Simulation summary

DFT-HSE06 predicts that SrNiBr₆ (R-3m) (on the lattice of RaNiBr6) has a wavenumber of the lowest-lying optical phonon at the Brillouin zone centre (negative if imaginary) of -26.76 cm-1.
PET-OMat-S (machine-learned potential) predicts that LaGe2NbO8 (I-4m2) has a wavenumber of the lowest-lying optical phonon at the Brillouin zone centre (negative if imaginary) of 71.35 cm-1, an average κL at 300 K of 3.663 W/(m·K), a basal-plane (⊥ c) lattice thermal conductivity at T = 300 K of 3.284 W/(m·K), a c-axis component of the lattice thermal conductivity tensor at 300 K of 4.422 W/(m·K) and an isotropic average of the lattice thermal conductivity tensor at 300 K in the absence of isotopic disorder of 3.671 W/(m·K).
PET-OMat-S (machine-learned potential) predicts that PbSnSSe (P2/m) (-1.5% uniaxial strain along [100], other dimensions held) has a wavenumber of the lowest-lying optical phonon at the Brillouin zone centre (negative if imaginary) of -58.45 cm-1.
DFT-PBEsol gives ZrMo2O8 (C2/c) (-2.4% uniaxial strain along [010], other dimensions held) a wavenumber of the lowest-lying optical phonon at the Brillouin zone centre (negative if imaginary) of 57.19 cm-1, an average electronic part of the relative permittivity of 5.072 and a directionally averaged long-wavelength refractive index of 2.252.
PET-OMat-S (machine-learned potential) predicts that Mg3Hg2Se3Te2 (Cm) has a wavenumber of the lowest-lying optical phonon at the Brillouin zone centre (negative if imaginary) of 20.50 cm-1.
DFT-HSE06 gives AuSn₂ (Pnnm) a wavenumber of the lowest-lying optical phonon at the Brillouin zone centre (negative if imaginary) of 46.96 cm-1.
DFT-PBEsol predicts that L12 TiPd₃ has a wavenumber of the lowest-lying optical phonon at the Brillouin zone centre (negative if imaginary) of 143.4 cm-1.
DFT-HSE06 gives NiGe (P4/nmm) (on the lattice of NiSi) a wavenumber of the lowest-lying optical phonon at the Brillouin zone centre (negative if imaginary) of 159.2 cm-1.
DFT-r2SCAN gives MgPbCdZnTe₄ (P2/m) (on the lattice of MgPbCdSnTe4) a wavenumber of the lowest-lying optical phonon at the Brillouin zone centre (negative if imaginary) of -94.11 cm-1.
MACE-MPA-0 (machine-learned potential) gives Ti3PtN (Pmmm) a wavenumber of the lowest-lying optical phonon at the Brillouin zone centre (negative if imaginary) of 55.66 cm-1.
DFT-PBEsol gives HfTi₂Sn (Pmmm) a wavenumber of the lowest-lying optical phonon at the Brillouin zone centre (negative if imaginary) of 108.9 cm-1, an electron-phonon coupling constant λ of 0.571 and an electronic MFP λe (T = 300 K) of 2.694 nm.
DFT-PBEsol predicts that Ca4HgO5 (I4/m) (on the lattice of Cd4HgO5) has a wavenumber of the lowest-lying optical phonon at the Brillouin zone centre (negative if imaginary) of 100.7 cm-1.
PET-OMat-S (machine-learned potential) gives La₆BiPSe₄ (C2/m) a wavenumber of the lowest-lying optical phonon at the Brillouin zone centre (negative if imaginary) of 66.37 cm-1.
PET-OMAD-S (machine-learned potential) gives MgZr₂C (R-3m) a wavenumber of the lowest-lying optical phonon at the Brillouin zone centre (negative if imaginary) of 128.4 cm-1.
DFT-r2SCAN gives ZnS (P3m1) (-1.5% biaxial strain in the (10-10) plane) a wavenumber of the lowest-lying optical phonon at the Brillouin zone centre (negative if imaginary) of 32.91 cm-1.
DFT-PBEsol gives Hf₂CCd (R3m) a wavenumber of the lowest-lying optical phonon at the Brillouin zone centre (negative if imaginary) of 68.06 cm-1, a phonon contribution to the basal-plane electrical resistivity at 300 K of 25.48 micro-ohm cm, a c-axis resistivity due to electron-phonon scattering at 300 K of 108.6 micro-ohm cm, an electron-phonon coupling constant λ of 0.467 and an electronic MFP λe (T = 300 K) of 5.286 nm.